We ran ωB97M(2) with measured sublimation enthalpies and rev-vdW-DF2's formation energy of the solid on the reaction Ru(C6H6)(chd)(g) + 3 [AlH(CH3)2]2(g) → RuAl6(s) + 2 C6H6(g) + 1/2 H2(g) + 5 CH3(g) + 7 CH4(g) (chd: 1,3-cyclohexadiene) (remark: the same calculation in ωB97M-V missed its lab check) and found that its reaction enthalpy at 298 K is 4.03 eV.
When a free-standing (100) slab of polar orthorhombic (Pca21) ZrO2 with 6 cation layers (polar axis along c, 1 O per surface replaced by 2 F each, per 26 Å² cell) is calculated with HSE06 on r²SCAN+rVV10 geometries (remark: this method missed its lab check; the k-mesh can miss a band edge), the ionisation energy I from bulk E_v (mean of top and bottom faces) is 8.98 eV.
We ran rev-vdW-DF2 on Hf(CH3NCH2)(N(CH3)2)3 adsorbed on the mixed Hf/N termination of HfN(100) (remark: the program warned about an electronic state) and found that its Bader charge on the adsorbate (net) is -1.00 e, its work function change upon adsorption at one adsorbate per 1.54 nm² is -0.10 eV and its ω_max of the adsorbate (harmonic) is 3062 cm⁻¹.
We ran B2GP-PLYP-D3(BJ)//ωB97X-D3(BJ) on the gas-phase ion-pair formation e⁻ + ZrCl3(OtBu) → ZrCl2(OtBu)⁺ + Cl⁻ + e⁻ (remark: not checked against measurements) and found that its thermochemical onset at 0 K is 8.44 eV.